Computed values

| crystal | symmetry | system | functional | remark | substitution energy [eV] |
|---|---|---|---|---|---|
| tetragonal lead(II) titanate | P4mm, #99 | Sr dopant on a Ti site, 1 in 8 | HSE | doubtful: it includes the strain energy of another functional's geometry | 6.61 |
| Ba₂CaMg₃ | P4/mmm, #123 | La dopant on a Ca site, 1 in 4 | rMS-RPBEl | - | -0.10 |
| ordered In₀.₆Ga₀.₄N | I4̄m2, #119 | Ge dopant on a Ga site, 1 in 10 | WC | doubtful: it includes the strain energy of another functional's geometry | 0.97 |
| Cs₂Li₃GaO₄ | Ibam, #72 | Ni dopant on a Li site (site 2 of 2), 1 in 12 | vdW-DF-cx | doubtful: it includes the strain energy of another functional's geometry | 3.77 |
| GaBNP | - | In dopant on a Ga site in a sheet, 1 in 8 | r²SCAN | - | 0.87 |
| Ca2RhPt3Si4 | C222 | Sc substituting for Ca, 1 in 6 | GGA-PBEsol | - | -0.10 |
| LiSeAsS | Cm, #8 | Si dopant on an As site, 1 in 8 | PET-MAD-S 1.6 (machine-learned potential) | doubtful: the cell's symmetry or starting geometry may have kept it from a lower structure | -0.37 |
| SrGa₂Al₆ | P4/mmm, #123 | Ge dopant on an Al site (site 2 of 3), 1 in 24 | WC | doubtful: it includes the strain energy of another functional's geometry | 0.32 |